Simulation summary

Q: What does DFT-HSE06 give for SrCaMgPAs (Cmc21)?
A: The lowest optical phonon at the zone centre (negative if imaginary) is 82.50 cm⁻¹.

Q: What does DFT-PBEsol give for RbLiZrF6 (P312)?
A: The lowest optical phonon at the zone centre (negative if imaginary) is 62.21 cm⁻¹, the mean electronic relative permittivity is 2.022, the long-wavelength refractive index (mean over directions) is 1.422 and the birefringence (extraordinary less ordinary index) is -0.021.

Task: estimate the DFT-PBEsol result for Ta4W (R-3m).
Answer: lowest optical phonon at the zone centre (negative if imaginary) 130.9 cm⁻¹

Q: What does HSE03 give for CaCu4In (F-43m) (+0.75% uniaxial strain along [001])?
A: The lowest optical phonon at the zone centre (negative if imaginary) is 97.62 cm⁻¹.